Calculated properties

Calculations on gaseous La(SiMe3)Cl2 (name: dichloro(trimethylsilyl)lanthanum) with ωB97X-D3(BJ) yield a Hirshfeld charge of the lanthanum atom of 0.76 e, a total Hirshfeld charge on trimethylsilyl (SiMe3) of -0.07 e and a Hirshfeld charge on each Cl atom of -0.35 e.